At the r2SCAN+SOC level, Ag substituting for Pt (site 2 of 3) in Pt3Si in C2/m (1 in 24) (remark: doubtful: it includes the strain energy of another functional's geometry) shows an energy of substitution of 1.0 eV.
According to DFT-HSE06, Pd4Sc2LaMg in R-3m (remark: doubtful: it includes the strain energy of another functional's geometry) has a ΔE_f of -0.9 eV per atom.
According to DFT-r2SCAN, a neutral Ag vacancy in GaAg2Mg6 in P-3m1 (36-atom cell, from the pure elements) has a defect formation energy of 0.9 eV.
At the DFT-HSE06 level, Cu4PdMg5(110) in P4/mmm (4.4 Å film) shows a calculated electronic band gap of 0.0 eV.
At the DSH level, BaHCl2 in P2/m shows a calculated electronic band gap of 8.6 eV.
At the DFT (LDA) level, a (11-20) surface slab of BiGa4In (about 7 Å thick) shows an electron work function of 4.3 eV.
At the DFT-PBEsol level, GaInO2(10-10) in R-3m (5.2 Å film) shows an electron work function of 5.6 eV.
According to PET-OMat-S+D3(BJ) (machine-learned potential), YInGaN3 in P21 has a shear modulus (VRH average) of 46.43 GPa, a modulus of elasticity (Hill average) of 124.8 GPa, a Poisson's ratio ν_H in the Hill approximation of 0.344, a polycrystalline P-wave velocity of 5.745 km s⁻¹, a v_t (polycrystal) of 2.801 km s⁻¹ and a Debye temperature (elastic) of 382.0 K.
According to SG4, Be2SrN2(100) in I4/mcm (11.2 Å film) has an EA of 3.0 eV.
At the DFT-r2SCAN level, Pt8Sr3BaGe2Sb6 in Fmm2 (remark: doubtful: the cell and its end members may not have kept one structure) shows an excess enthalpy over a mechanical mixture of P-4m2 Ba2Pt4GeSb3 and P-4m2 Sr2Pt4GeSb3 of 0.422 meV atom⁻¹.
According to DFT-PBEsol, Nb6ON5 in I4/mmm has a D(E) averaged from about 0.4 eV below to about 0.4 eV above E_F of 0.597 states/eV per atom and a highest phonon frequency at q = 0 for the cell used in the calculation of 666.0 cm^-1.
According to DFT-HSE06, a Cd-for-Mg substitution in Zn8LaMg4 in C2/m (1 in 8) has a D(E) averaged from about 0.4 eV below to about 0.4 eV above E_F of 0.237 states/eV per atom.
At the DFT-HSE06 level, a Hg-for-Ga substitution (next to 8 Ga and 4 La) in Ga6ScLa in P4/mmm (1 in 24) shows a D(E) averaged from about 0.4 eV below to about 0.4 eV above E_F of 0.368 states/eV per atom.
At the DFT-PBEsol level, PdIr4Sc5(110) in P4/mmm (8.9 Å film) shows an electron work function of 4.1 eV.
According to r2SCAN+D3(BJ), a Cl-for-Se substitution in Cd3MgSeTe3 in Amm2 (1 in 4) (remark: doubtful) has an energy of substitution of 0.7 eV.
At the DFT-HSE06 level, ReSi11N16 in P1 (remark: doubtful) shows a maximum spin magnetic moment on a single atom of 0.491 μB.